We ran HSE06 hybrid DFT on the H–F complex (H_i–F_i) in alpha-quartz silicon dioxide (P3_221) (N↑ − N↓ equivalent to 1 μB at q = +1 and 0 μB at q = 0, higher-lying local minimum at q = 0) (remark: from an extrapolated curve; such barriers missed their lab check, and real ones can be far lower) and found that its classical hole trapping barrier from configuration-coordinate potential energy curves, defect charge 0 before capture is 0.20 eV and its non-radiative hole-capture barrier by Marcus theory, starting from charge state 0 is 0.23 eV.
We ran r2SCAN meta-GGA on Au on Si's site in 4H-SiC (P63mc) (on the hexagonal site of Si, net spin 1 μB at charge -2 and 0 μB at charge -3) (remark: such barriers missed their lab check, and real ones can be far lower) and found that its classical activation energy for electron capture at charge -2, from the CC diagram is 0.00 eV and its Marcus barrier for electron capture in charge state -2 is 0.00 eV.
When C at an interstitial site (C_i) in aluminum nitride (total magnetization (μB): 0 for q = +4, 1 for q = +3) is calculated with HSE06 hybrid DFT (remark: one charge is never the lowest (negative U); the same atoms are lower as another defect; an unsure charge correction; such barriers missed their lab check, and real ones can be far lower), the classical hole trapping barrier from configuration-coordinate potential energy curves, defect charge +3 before capture is 0.01 eV and the non-radiative hole-capture barrier by Marcus theory, starting from charge state +3 is 0.00 eV.
We ran HISS on H at an interstitial site (H_i) in ferroelectric orthorhombic hafnia (total magnetization (μB): 0 for q = +1, 1 for q = 0) (remark: one charge is never the lowest (negative U); from an extrapolated curve; such barriers missed their lab check, and real ones can be far lower) and found that its classical activation energy for electron capture at charge +1, from the CC diagram is 0.10 eV and its Marcus barrier for electron capture in charge state +1 is 0.12 eV.
We ran DD-r2SCAN on the Zn–O complex (Zn_Ga–O_P) in gallium(III) phosphide (total magnetization (μB): 1 for q = -1, 0 for q = -2) (remark: one charge is never the lowest (negative U); the pair isn't bound at some charges; one vibration describes it poorly; from an extrapolated curve; such barriers missed their lab check, and real ones can be far lower) and found that its classical hole trapping barrier from configuration-coordinate potential energy curves, defect charge -2 before capture is 0.55 eV.
When Te at a substitutional site (Te_Si) in silicon (total magnetization (μB): 1 for q = +1, 0 for q = 0) is calculated with HSE06 hybrid DFT (remark: from an extrapolated curve; such barriers missed their lab check, and real ones can be far lower), the classical activation energy for electron capture at charge +1, from the CC diagram is 0.37 eV.
We ran HISS on interstitial F in zinc-blende SiGe (F-43m) (an ordered alloy, net spin 0 μB at charge +1 and 1 μB at charge 0) (remark: the same atoms are lower as another defect; one charge is never the lowest (negative U); from an extrapolated curve; such barriers missed their lab check, and real ones can be far lower) and found that its classical activation energy for electron capture at charge +1, from the CC diagram is 0.00 eV, its Marcus barrier for electron capture in charge state +1 is 0.00 eV and its non-radiative hole-capture barrier by Marcus theory, starting from charge state 0 is 0.51 eV.
We ran r2SCAN meta-GGA on Ni on Ga's site in beta-Ga2O3 (C2/m) (on the Ga site with 6 O neighbours at a mean 2.00 Å, net spin 1 μB at charge 0 and 2 μB at charge -1) (remark: the host also self-traps holes; from an extrapolated curve; such barriers missed their lab check, and real ones can be far lower) and found that its classical hole trapping barrier from configuration-coordinate potential energy curves, defect charge -1 before capture is 0.08 eV.